crystal & symmetry & system & theory & remark & result & experimental value \\
\hline
monoclinic GeO2 (010) surface & Cc, #9 & 8.9 Å film & DFT (PBEsol) & doubtful: the cell isn't fully relaxed & electron affinity χ 5.2 eV & - \\
MnBiSe2Br & - & slab cut parallel to the (001) plane, about 13 Å thick, with Sb for the outermost Bi & HSE06 hybrid DFT & - & largest atomic spin magnetic moment 4.543 Bohr magnetons & - \\
orthorhombic InGaNAs (110) surface & Pmc2_1, #26 & 9.9 Å film & HSE06 hybrid DFT & - & electron affinity χ 4.3 eV & - \\
VCdI4 & - & neutral Cd vacancy in a sheet, 36-atom cell & DFT (PBEsol) & - & net spin magnetization integrated over the cell 16 Bohr magnetons; largest atomic spin magnetic moment 2.558 Bohr magnetons & - \\
cubic NaO3Cl & - & - & HSE06 hybrid DFT & - & cell length a 6.620 angstrom; ρ_calc 2.437 g cm⁻³; ⟨d_NN⟩ 1.672 angstrom; minimum atomic pair distance r_min 1.481 angstrom & a = 6.568 Å (298 K), density 2.49 g/cm³ (FeSi type) \\
monoclinic SnGe2SiSe4S4 & P2, #3 & - & PET-OMat-S (machine-learned potential) & - & Voigt–Reuss–Hill shear modulus 12.02 GPa; Hill-averaged Young's modulus 28.55 GPa; maximum zone-centre vibrational frequency of the computational cell 497.2 cm-1; mixing enthalpy with respect to P2 SnGe2SiSe8 and P2 SnGe2SiS8 4.376 meV/atom; ν_VRH 0.187; polycrystalline longitudinal sound velocity 2.955 km s⁻¹ & - \\
Mg7Zn2Al2 & C2/m & - & MACE-MPA-0 (machine-learned potential) & - & cell volume per atom 20 Å³/atom & - \\
monoclinic TaSn3S8 & C2/m, #12 & - & r2SCAN+D3(BJ) & - & cell volume per atom 23 Å³/atom & - \\
orthorhombic La2CuGa4Al3 & C222, #21 & substitutional In impurity at the Al site (5-fold site), 1 in 9 & r2SCAN+SOC & - & ΔE_sub 0.3 eV & - \\
Li2SrO2 & P-3m1 & - & rigid-ion Morse (force field) & - & Voigt–Reuss–Hill shear modulus 44.77 GPa; Hill-averaged Young's modulus 114.7 GPa; elastic stiffness c11 131.5 GPa; elastic stiffness c12 50.15 GPa; elastic stiffness c13 63.48 GPa; elastic stiffness c33 180.8 GPa & - \\
Zr2V3IrGa2 & Imm2 & - & DFT (PBEsol) & - & cell volume per atom 16 Å³/atom & - \\
hexagonal Mg2PtSn (0001) surface & P6_3/mmc, #194 & 8.4 Å film & DFT (PBEsol) & - & workfunction 2.6 eV & - \\
monoclinic K2SnBr4 (001) surface & C2/m, #12 & 15.7 Å film & mBEEF & - & ionization energy 5.7 eV & - \\
hexagonal Hf3Cr3As2P & P-6, #174 & - & MACE-MPA-0 (machine-learned potential) & doubtful: it relaxed to a cell whose proportions differ from the given one's by over 8% & cell volume per atom 15 Å³/atom & - \\
tetragonal SrMg2Rh2 & I4/mmm, #139 & substitutional Ca impurity at the Mg site, 5.56% Ca & TM & - & DOS near E_F (about ±0.4 eV) 0.556 states/eV per atom & - \\
CrIrNi & - & slab cut parallel to the (010) plane, about 8 Å thick (on the ordered crystal's own axes) & MS1 & - & DOS near E_F (about ±0.2 eV) 0.943 states/eV per atom & - \\